Simulation summary

rev-vdW-DF2 predicts that Ru(acac)3* → Ru(acac)2* + acac* on B-precovered Ru(10$\bar{1}$5) (10.6 B/nm²) (1.69 nm² cell, acac: acetylacetonate) (remark: this method missed its lab check on clean surfaces' barriers; the surface itself rearranges; the search may have missed a lower arrangement of the layer; DFT didn't follow the whole path) has an apparent activation energy relative to the gas-phase reactant of -2.48 eV. optB88-vdW//rev-vdW-DF2 gives bond cleavage in CH$_3$CH$_2$OH* yielding CH$_3$CHOH* and H* on the (111) facet of Rh after preadsorption of 1.9 C5H4Et per nm² (1.57 nm² cell) (remark: the same calculation in rev-vdW-DF2 missed its lab check on clean surfaces' barriers; any barrier to entering the layer is left out) an apparent activation energy relative to the gas-phase reactant of 0.09 eV. RPBE//rev-vdW-DF2 gives the surface reaction Nb(CH$_3$)$_3$Cl$_2$* → Nb(CH$_3$)$_3$Cl* + Cl* on silicon-terminated NbSi$_2$(10$\bar{1}$2) precovered with 3.3 N(CH$_3$)$_2$/nm² (1.53 nm² cell) (remark: the surface itself rearranges; the search may have missed a lower arrangement of the layer) an apparent activation energy relative to the gas-phase reactant of 2.07 eV and a coverage-induced shift of the transition-state energy from its clean-surface value, both relative to the gas phase of 1.47 eV. r²SCAN+rVV10//rev-vdW-DF2 predicts that the reaction Al(N(CH3)2)2(Cp)* → Al(N(CH3)2)(Cp)* + N(CH3)2* on Al/Cu-terminated θ-CuAl2(101) (remark: the same calculation in rev-vdW-DF2 missed its lab check) has an apparent activation energy relative to the gas-phase reactant of -2.20 eV.